Computed values

[RPBE on rescaled r2SCAN geometries] tantalum disilicide [P6_222, No. 180], free-standing [0001] NW (diameter 1 nm), wire stoichiometry Ta12Si24, 36 atoms in the 1D unit cell, temperature 300 K, axial current flow (remark: not checked against measurements; partly reconstructed from the ideal cut): ballistic conductance at E − E_F = -0.2 eV = 2.35 G₀, ballistic conductance at E − E_F = -0.1 eV = 2.24 G₀, ballistic conductance at E − E_F = +0.1 eV = 2.09 G₀, ballistic conductance at E − E_F = +0.2 eV = 2.92 G₀
[RPBE on rescaled r2SCAN geometries] titanium [P6_3/mmc, No. 194], free-standing [0001] NW (diameter 1.07 nm), 24 atoms/cell, 300 K, I ∥ wire axis (remark: not checked against measurements; functionals differ widely on its moments): ballistic conductance at E − E_F = -0.2 eV = 9.99 G₀, ballistic conductance at E − E_F = -0.1 eV = 8.15 G₀, ballistic conductance at E − E_F = +0.1 eV = 5.50 G₀, ballistic conductance at E − E_F = +0.2 eV = 9.76 G₀
[RPBE on rescaled r2SCAN geometries] palladium monosilicide [Pnma, No. 62], free-standing [001] NW (diameter 0.43 nm), wire stoichiometry Pd3Si3, 6 atoms in the 1D unit cell, temperature 300 K, axial current flow (remark: not checked against measurements; partly reconstructed from the ideal cut; gapped, so only thermal carriers conduct and the value is very unsure): Sharvin conductance = 0.000 G₀, ballistic conductance per unit cross-sectional area = 0.000 ×10¹⁵ S/m², conductance per unit cross section relative to bulk in the ballistic limit = 0.0001, relative conductivity σ/σ_bulk (constant-τ approximation, same τ for both) = 0.000
[RPBE on rescaled r2SCAN geometries] ruthenium aluminide [Pm-3m, No. 221], free-standing [110] NW (diameter 1.83 nm), wire stoichiometry Al42Ru42, 84 atoms in the 1D unit cell, temperature 300 K, axial current flow (remark: not checked against measurements; functionals differ widely on its moments; the k-mesh may miscount a channel): Sharvin conductance = 16.0 G₀, ballistic conductance per unit cross-sectional area = 0.458 ×10¹⁵ S/m², conductance per unit cross section relative to bulk in the ballistic limit = 0.345, relative conductivity σ/σ_bulk (constant-τ approximation, same τ for both) = 0.120, proportion of the ballistic conductance G_bal in the spin channel with the higher transmission = 50 %
[PBEsol on rescaled r2SCAN geometries] Cu2Al3 [P-3m1, No. 164], free-standing [0001] NW (diameter 0.61 nm), wire stoichiometry Al6Cu4, 10 atoms in the 1D unit cell, temperature 300 K, axial current flow (remark: not checked against measurements; partly reconstructed from the ideal cut): ballistic conductance at E − E_F = -0.2 eV = 3.71 G₀, ballistic conductance at E − E_F = -0.1 eV = 1.17 G₀, ballistic conductance at E − E_F = +0.1 eV = 0.484 G₀, ballistic conductance at E − E_F = +0.2 eV = 2.61 G₀